Calculated properties

According to r2SCANh, Sr2OIBr (space group Ima2, No. 46) has a V/N of 30.2 Å3/atom.

At the HISS level, CaSn2 (space group Cmcm) (remark: without LO-TO splitting) shows a maximum zone-center phonon frequency (no LO-TO splitting) of 209 cm^-1.

According to r²SCAN, LaHgS2 (space group Pmma, No. 51) (remark: without LO-TO splitting) has a maximum zone-center phonon frequency (no LO-TO splitting) of 222 cm^-1.

At the HISS level, FePdRhGe (space group F-43m, No. 216) shows a V/N of 13.8 Å3/atom.

At the PET-OMAD-S (machine-learned potential) level, Ru2PtAl3 (space group Cmmm) shows a G_VRH of 106.9 GPa, a Hill Young's modulus EH of 272.4 GPa, a Hill-averaged Poisson ratio of 0.274, a longitudinal sound velocity vl (polycrystalline) of 5.887 km/s, a polycrystalline shear wave velocity of 3.286 km/s and a Debye temperature ΘD from the average sound velocity of 459.0 K.

At the r²SCAN level, BaSn2O3 (space group C2/c, No. 15) (under +2.25% shear between [001] and [010]) shows an elastic strain energy of 0.638 meV/atom and a shear stress of 0.438 GPa.

According to r²SCAN, Pt5GaP (space group P4/mmm, No. 123) (uniaxially strained by -3% along [110]) has a V/N of 14.9 Å3/atom.

According to GFN1-xTB (tight binding), ordered Ge0.5Si4.5C (space group Pmm2, No. 25) (remark: without LO-TO splitting) has a maximum zone-center phonon frequency (no LO-TO splitting) of 513 cm^-1.

At the HSE06+D3(BJ) level, Nb2ZnCl6 (space group C2/m, No. 12) (in the Nb2CdCl6 lattice) shows a calculated band gap Eg of 0.00 eV.

At the r²SCAN level, BaIrF6 (space group R-3m, No. 166) shows a magnetic moment of 0.12 μB/atom.

According to r²SCAN, BeZnPb2As4 (space group I-4, No. 82) has a crystal density of 6.560 g cm⁻³, an avg. NN distance rNN of 2.411 angstrom, an a-axis length of 5.817 angstrom, a unit-cell parameter c of 11.80 angstrom and a mean nearest-neighbour (NN) distance of lead for a coordination number of 4 of 2.720 angstrom.

At the revTPSS level, TiSiO4 (space group Cmmm, No. 65) shows a calculated band gap Eg of 1.09 eV.

According to SevenNet-l3i5 (machine-learned potential), SrSnF6 (space group R-3) has a G_VRH of 10.60 GPa, a Hill Young's modulus EH of 23.33 GPa, a C11 of 22.87 GPa, a C12 of -6.15 GPa, a C13 of 9.84 GPa and a C33 of 28.33 GPa.

At the r²SCAN level, Cd4Bi (space group P-3m1) (remark: without LO-TO splitting) shows a maximum zone-center phonon frequency (no LO-TO splitting) of 133 cm^-1.

According to r²SCAN, ordered AlP0.2As0.2Sb0.6 (space group R3m, No. 160) has a directional harmonic mean hole mass ⟨1/mh*⟩⁻¹ of 0.244 m₀.

At the HSE level, ordered Ga0.4Al0.6As (space group Imm2, No. 44) shows a calculated band gap Eg of 2.08 eV.

At the GGA-PBEsol level, VNbP2 (space group Pmc21, No. 26) (in the VWP2 lattice) (remark: doubtful) shows an electron-phonon interaction constant lambda of 0.236 and a mean free path of electrons at 300 K of 6.093 nm.

According to GGA-PBEsol, BaAuSi2P3 (space group P21/m) has a softest optical mode frequency at q = 0 (negative if unstable) of 38.27 cm^-1, an average high-frequency dielectric constant of 11.68 and an isotropically averaged refractive index n(λ → ∞) of 3.418.

At the AM05 level, La3Ga2 (space group I4/mmm, No. 139) shows a formation energy of -0.42 eV atom⁻¹.

At the PET-OMAD-S (machine-learned potential) level, ordered Ge0.75Si0.25O2 (space group Cmmm, No. 65) shows a B0 of 237 GPa.

At the DFT-LDA level, In4AlP5 (space group I-4) shows a formation energy of -0.30 eV atom⁻¹.

At the r²SCAN level, Sc3Pt2Al (space group Immm, No. 71) shows a softest optical mode frequency at q = 0 (negative if unstable) of 58.37 cm^-1.

At the GGA-PBEsol level, Ga7P3As3Sb (space group R3m) shows a formation energy of -0.29 eV atom⁻¹.

At the GGA-PBEsol level, Ti3GaN4 (space group Pm-3m, No. 221) shows a mean density of states in a window of roughly ±0.4 eV centred on EF of 0.443 states/eV per atom, a G_VRH of 139.3 GPa, a Hill Young's modulus EH of 356.1 GPa, a highest zone-center phonon frequency of the computed cell of 543.7 cm^-1, an energy of mixing ΔE_mix (reference states: GaN and TiN, both in space group Fm-3m) of 125.8 meV/atom and a Hill-averaged Poisson ratio of 0.278.